| formula | case | method | remark | result |
|---|---|---|---|---|
| reaction SiHBrI(g) → SiBrI(g) + H(g) | - | r2SCAN-D4//ωB97X-D3(BJ) | not checked against measurements | dissociation energy at 0 K 2.25 eV |
| reaction Co(NO)* → Co* + NO* on Al/Co-terminated CoAl(110) | - | harmonic transition-state theory on rev-vdW-DF2 | this method missed its lab check on barriers; the program warned about an electronic state; the saddle has no imaginary mode on a rigid slab; an earlier saddle may be higher | log10 of the site-normalized backward rate constant in s⁻¹ at unit coverages, 300 °C 9.7 |
| the gas-phase dissociative ionization e⁻ + OsI → Os + I⁺ + 2 e⁻ | - | r2SCAN-D4//ωB97X-D3(BJ) | not checked against measurements; includes a large, rough spin-orbit shift; an electronic state is unsure | thermochemical threshold at 0 K 13.17 eV |
| reaction RhH(g) + e⁻ → Rh⁺(g) + H⁻(g) + e⁻ | - | CCSD(T)//ωB97X-D3(BJ) | not checked against measurements; an atom's spin-orbit lowering may be too small | thermochemical threshold at 0 K 9.60 eV |
| F-decorated interface (2.8 F/nm²) between two (110)-oriented C11b MoSi2 crystals | bottom-to-top order, close-packed directions parallel | r2SCAN + Landauer transport | this method missed its lab check on sharp joins of pure metals; an idealized interface; sensitive to the cell, as the crystal has few channels | specific resistance 65.5 fΩ m²; mean reflection coefficient for electrons 88.0 %; G/A (Landauer) 0.01344 ×10¹⁵ S/m² |
| beta-Si3N4 | Ta interstitial, charge 0, spin 1/2, about S6 symmetry, nucleus: Si with 4 N at 1.74 to 1.76 Å, 2.76 Å from the atom with the most spin, mean of 6 alike | DD-PBE0 on HSE06 geometries | the isotropic part lacks core polarization | Fermi-contact hyperfine coupling a for silicon-29 3.52 MHz; ²⁹Si anisotropic hyperfine parameter b (with A∥ = a + 2b) 0.50 MHz |
| amorphous In-Ga-Zn oxide (In:Ga:Zn = 10:1:1) | O atom (bonded to 3 In and 1 Zn at 2.02 to 2.19 Å), defect-free, quenched sample 4 | r2SCAN | such values missed their lab check; a learned potential made the glass | C_Q(¹⁷O) -2.46 MHz; quadrupolar asymmetry parameter ηQ 0.60 |
| fluorosilicate glass (SiOF) with 7% F (modelled as Si36F8O68) | one HF molecule, at one cell's bottleneck, in a ring of 7 Si and 7 O atoms, centred 2.06 Å from the nearest atom of the undisturbed glass, closest contact H to O 1.77 Å | r2SCAN on r2SCAN+rVV10 geometries | not checked against measurements; the glass is a bond-switching model | bottleneck energy of the easiest permeation path through the glass, relative to the permeant in vacuum 0.09 eV; activation energy for diffusion, from the most stable site to the top of the easiest path through the glass 0.45 eV |